DFT results

[r2SCAN with HSE06's shift] amorphous Ge19Se45Te36 (remark: a learned potential made the glass; this method failed a lab check: Tauc gap, between like materials): calculated optical band gap (Tauc) = 1.04 eV
[r2SCAN with HSE06's shift] amorphous Si83B17 oxynitride with 30% N (remark: a learned potential made the glass): calculated optical band gap (Tauc) = 5.66 eV, optical constant n at 633 nm = 1.634
[r2SCAN with HSE06's shift] amorphous Si50Se50 (remark: a learned potential made the glass; this method failed a lab check: Tauc gap, between like materials): calculated optical band gap (Tauc) = 1.87 eV
[r2SCAN with HSE06's shift] a-SiO2–B2O3–Al2O3 (66.7 mol% SiO2, 23.3 mol% B2O3, 10 mol% Al2O3) (remark: a learned potential made the glass): calculated optical band gap (Tauc) = 7.45 eV, optical constant n at 633 nm = 1.469
[r2SCAN with HSE06's shift] amorphous Ge5Si5Te70S20 (remark: a learned potential made the glass; this method failed a lab check: Tauc gap, between like materials): calculated optical band gap (Tauc) = 0.680 eV
[r2SCAN with HSE06's shift] a-As9Se41S50 (at.%) (remark: a learned potential made the glass; this method failed a lab check: Tauc gap, between like materials): calculated optical band gap (Tauc) = 1.96 eV
[r2SCAN with HSE06's shift] a-SiO2–Y2O3–Al2O3 (78 mol% SiO2, 17.1 mol% Y2O3, 4.9 mol% Al2O3) (remark: a learned potential made the glass): calculated optical band gap (Tauc) = 6.43 eV, optical constant n at 633 nm = 1.644
[r2SCAN with HSE06's shift] a-Ge19Te31Se50 (at.%) (remark: a learned potential made the glass; this method failed a lab check: Tauc gap, between like materials): calculated optical band gap (Tauc) = 1.09 eV
[r2SCAN with HSE06's shift] a-SiO2–B2O3 (85.7 mol% SiO2, 14.3 mol% B2O3) (remark: a learned potential made the glass): calculated optical band gap (Tauc) = 8.29 eV, optical constant n at 633 nm = 1.458
[r2SCAN with HSE06's shift] amorphous Bi44Pb36Ba20 oxide (remark: a learned potential made the glass): calculated optical band gap (Tauc) = 2.96 eV, optical constant n at 633 nm = 2.192
[r2SCAN with HSE06's shift] a-HfO2–SiO2–TiO2–Ta2O5 (74.9 mol% HfO2, 11.3 mol% SiO2, 11.3 mol% TiO2, 2.6 mol% Ta2O5) (remark: a learned potential made the glass): calculated optical band gap (Tauc) = 4.35 eV, optical constant n at 633 nm = 2.055
[r2SCAN with HSE06's shift] a-Si0.69B0.31O0.6N0.83 (remark: a learned potential made the glass): calculated optical band gap (Tauc) = 4.66 eV, optical constant n at 633 nm = 1.779
[r2SCAN with HSE06's shift] a-Si0.55B0.45O1.29N0.32 (remark: a learned potential made the glass): calculated optical band gap (Tauc) = 6.17 eV, optical constant n at 633 nm = 1.534
[r2SCAN with HSE06's shift] a-Ga28Ge27Se45 (at.%) (remark: a learned potential made the glass; this method failed a lab check: Tauc gap, between like materials): calculated optical band gap (Tauc) = 1.01 eV
[r2SCAN with HSE06's shift] amorphous Si89Zr11 oxynitride with 40% N (remark: a learned potential made the glass): calculated optical band gap (Tauc) = 3.83 eV, optical constant n at 633 nm = 1.792
[r2SCAN with HSE06's shift] a-Si0.69Ca0.31O0.68N0.68 (remark: a learned potential made the glass): calculated optical band gap (Tauc) = 4.97 eV, optical constant n at 633 nm = 1.820